{"compound": "O vacancy with 2 added H atoms near the amorphous Al2O3/amorphous InGaZnO4 interface", "system": "1.2 Å into the amorphous Al2O3 from interface 1", "method": "HISS", "remark": "one site in one model; includes a wider rearrangement of the stack; a lower structure may be missing; the passivant doesn't stay bonded at the defect; its depth differs with its charge; not checked against measurements", "total binding energy with respect to 2 isolated H atoms (positive = stable), with the charge state held at +2 [eV]": 4.59, "total binding energy with respect to 2 isolated H atoms (positive = stable), Fermi level at the a-InGaZnO4 conduction band edge [eV]": 4.59}
{"compound": "an O vacancy with added 2 H near the interface of amorphous Al2O3 on amorphous In3GaZn2O8", "system": "0.4 Å into the amorphous In3GaZn2O8 from interface 1", "method": "HISS", "remark": "one site in one model; not checked against measurements", "total binding energy with respect to 2 isolated H atoms (positive = stable), with the charge state held at 0 [eV]": 5.16}
{"compound": "O vacancy with 2 added H atoms near the amorphous HfO2/amorphous InGa3Zn2O8 interface", "system": "1.4 Å into the amorphous InGa3Zn2O8 from interface 1", "method": "r2SCAN meta-GGA", "remark": "one site in one model; includes a wider rearrangement of the stack; not checked against measurements", "total binding energy with respect to 2 isolated H atoms (positive = stable), with the charge state held at +1 [eV]": 4.51}
{"compound": "regular C-C bond with added 2 H near the interface of SiO2 on the polar faces of 4H-SiC (model 4)", "system": "1.1 Å into the 4H-SiC from interface 1, the Si face, (0001), of 4H-SiC against SiO2", "method": "HSE06 hybrid DFT", "remark": "one site in one model; the defect moves or rebonds away from this site; not checked against measurements", "total binding energy with respect to 2 isolated H atoms (positive = stable), with the charge state held at +2 [eV]": 5.28, "total binding energy with respect to 2 isolated H atoms (positive = stable), with the charge state held at +1 [eV]": 5.28, "total binding energy with respect to 2 isolated H atoms (positive = stable), with the charge state held at 0 [eV]": 4.63, "binding energy (positive if bound) relative to 2 free H atoms (Fermi level at the VBM of 4H-SiC) [eV]": 5.28, "binding energy (positive if bound) relative to 2 free H atoms (Fermi level at mid-gap of 4H-SiC) [eV]": 4.63, "binding energy (positive if bound) relative to 2 free H atoms (Fermi level at the CBM of 4H-SiC) [eV]": 4.63}
{"compound": "O vacancy with 2 added H atoms near the amorphous HfO2/amorphous InGaZn4O7 interface", "system": "0.9 Å into the amorphous InGaZn4O7 from interface 2", "method": "HSE06 hybrid DFT", "remark": "one site in one model; a nearby site is lower; a lower state of another sort isn't counted; a lower structure may be missing; the passivant doesn't stay bonded at the defect; not checked against measurements", "energy required to remove 2 H as free atoms, with EF at the VBM of amorphous InGaZn4O7 [eV]": 10.52, "binding energy of 2 H relative to free atoms (positive = bound), with the Fermi level at midgap of amorphous InGaZn4O7 [eV]": 8.05}
{"compound": "complex of a Ga vacancy and 2 added H near the a-SiO2/a-InGaZnO4 interface", "system": "2.6 Å into the amorphous InGaZnO4 from interface 1", "method": "HSE06 hybrid DFT", "remark": "one site in one model; includes a wider rearrangement of the stack; not checked against measurements", "total binding energy with respect to 2 isolated H atoms (positive = stable), with the charge state held at +1 [eV]": 9.99, "total binding energy with respect to 2 isolated H atoms (positive = stable), with the charge state held at -1 [eV]": 9.63, "binding energy of 2 H relative to free atoms (positive = bound), with the Fermi level at midgap of amorphous InGaZnO4 [eV]": 9.64, "total binding energy with respect to 2 isolated H atoms (positive = stable), Fermi level at the a-InGaZnO4 conduction band edge [eV]": 7.71}
{"compound": "O vacancy with 2 added H atoms near the amorphous Al2O3/amorphous InGa3Zn2O8 interface", "system": "0.7 Å into the amorphous Al2O3 from interface 1", "method": "r2SCAN meta-GGA", "remark": "one site in one model; includes a wider rearrangement of the stack; not checked against measurements", "total binding energy with respect to 2 isolated H atoms (positive = stable), with the charge state held at +1 [eV]": 4.07, "total binding energy with respect to 2 isolated H atoms (positive = stable), with the charge state held at 0 [eV]": 5.93}
{"compound": "O vacancy with 2 added H atoms near the amorphous HfO2/amorphous In2O3 interface", "system": "6.5 Å into the amorphous In2O3 from interface 1", "method": "HSE06 hybrid DFT", "remark": "one site in one model; a lower structure may be missing; the passivant doesn't stay bonded at the defect; a nearby site is lower; a lower state of another sort isn't counted; includes a wider rearrangement of the stack; an unsure charge correction; not checked against measurements", "energy required to remove 2 H as free atoms, with EF at the VBM of amorphous In2O3 [eV]": 11.88, "binding energy of 2 H relative to free atoms (positive = bound), with the Fermi level at midgap of amorphous In2O3 [eV]": 9.85, "total binding energy with respect to 2 isolated H atoms (positive = stable), Fermi level at the a-In2O3 conduction band edge [eV]": 7.81}
{"compound": "regular As-As bond with added 2 H near the interface of Al2O3 on As-terminated In0.5Ga0.5As(001)", "system": "1.2 Å into the In0.5Ga0.5As from interface 1, the upper As-terminated (001) face of In0.5Ga0.5As against Al2O3", "method": "HISS", "remark": "one site in one model; not checked against measurements", "total binding energy with respect to 2 isolated H atoms (positive = stable), with the charge state held at +1 [eV]": 4.47, "total binding energy with respect to 2 isolated H atoms (positive = stable), with the charge state held at 0 [eV]": 4.40, "binding energy (positive if bound) relative to 2 free H atoms (Fermi level at the CBM of In0.5Ga0.5As) [eV]": 4.40}
{"compound": "O vacancy with 2 added H atoms near the amorphous HfO2/amorphous In3GaZn2O8 interface", "system": "2.9 Å into the amorphous In3GaZn2O8 from interface 1", "method": "r2SCAN meta-GGA", "remark": "one site in one model; includes a wider rearrangement of the stack; a lower structure may be missing; the passivant doesn't stay bonded at the defect; not checked against measurements", "energy required to remove 2 H as free atoms, with EF at the VBM of amorphous In3GaZn2O8 [eV]": 7.40, "binding energy of 2 H relative to free atoms (positive = bound), with the Fermi level at midgap of amorphous In3GaZn2O8 [eV]": 6.22}
{"compound": "O vacancy with added 2 H near the interface of amorphous HfO2 on monolayer WSe2", "system": "2.0 Å into the amorphous HfO2 from interface 1", "method": "HSE06+D3(BJ)", "remark": "one site in one model; the defect moves or rebonds away from this site; includes a wider rearrangement of the stack; a lower structure may be missing; the passivant doesn't stay bonded at the defect; a nearby site is lower; a lower state of another sort isn't counted; an unsure charge correction; not checked against measurements", "binding energy (positive if bound) relative to 2 free H atoms (Fermi level at the VBM of monolayer WSe2) [eV]": 6.47}
{"compound": "a regular Si-Si bond with added 2 H near the interface of Si4O5N2 on Si(001)", "system": "1.0 Å into the Si from interface 1", "method": "r2SCAN meta-GGA", "remark": "one site in one model; not checked against measurements", "total binding energy with respect to 2 isolated H atoms (positive = stable), with the charge state held at +2 [eV]": 5.84, "total binding energy with respect to 2 isolated H atoms (positive = stable), with the charge state held at 0 [eV]": 4.73, "binding energy (positive if bound) relative to 2 free H atoms (Fermi level at the VBM of Si) [eV]": 4.73, "binding energy (positive if bound) relative to 2 free H atoms (Fermi level at mid-gap of Si) [eV]": 4.73, "binding energy (positive if bound) relative to 2 free H atoms (Fermi level at the CBM of Si) [eV]": 4.73}
{"compound": "missing O atom with 2 H atoms added, near the boundary of monoclinic HfO2(001) on amorphous SiO2", "system": "1.5 Å into the monoclinic HfO2 from interface 1", "method": "r2SCAN meta-GGA", "remark": "one site in one model; not checked against measurements", "total binding energy with respect to 2 isolated H atoms (positive = stable), with the charge state held at +2 [eV]": 6.22, "total binding energy with respect to 2 isolated H atoms (positive = stable), with the charge state held at +1 [eV]": 4.92, "total binding energy with respect to 2 isolated H atoms (positive = stable), with the charge state held at 0 [eV]": 6.21, "total binding energy with respect to 2 isolated H atoms (positive = stable), with the charge state held at -1 [eV]": 6.49, "total binding energy with respect to 2 isolated H atoms (positive = stable), with the charge state held at -2 [eV]": 6.85, "binding energy (positive if bound) relative to 2 free H atoms (Fermi level at mid-gap of monoclinic HfO2) [eV]": 6.22}
{"compound": "O vacancy with added 2 H near the interface of amorphous Al2O3 on β-Ga2O3(-201)", "system": "1.1 Å into the β-Ga2O3 from interface 1", "method": "HISS", "remark": "one site in one model; not checked against measurements", "total binding energy with respect to 2 isolated H atoms (positive = stable), with the charge state held at +2 [eV]": 5.93, "binding energy (positive if bound) relative to 2 free H atoms (Fermi level at the CBM of β-Ga2O3) [eV]": 1.47}
{"compound": "O vacancy with 2 added H atoms near the amorphous Al2O3/amorphous SiO2 interface", "system": "1.2 Å into the amorphous Al2O3 from interface 1", "method": "HISS", "remark": "one site in one model; a nearby site is lower; a lower state of another sort isn't counted; not checked against measurements", "total binding energy with respect to 2 isolated H atoms (positive = stable), with the charge state held at 0 [eV]": 5.77, "total binding energy with respect to 2 isolated H atoms (positive = stable), Fermi level at the a-Al2O3 conduction band edge [eV]": 5.77}
{"compound": "O vacancy with 2 added H atoms near the amorphous Al2O3/amorphous InGaZn4O7 interface", "system": "1.9 Å into the amorphous Al2O3 from interface 1", "method": "HISS", "remark": "one site in one model; not checked against measurements", "total binding energy with respect to 2 isolated H atoms (positive = stable), with the charge state held at 0 [eV]": 5.99}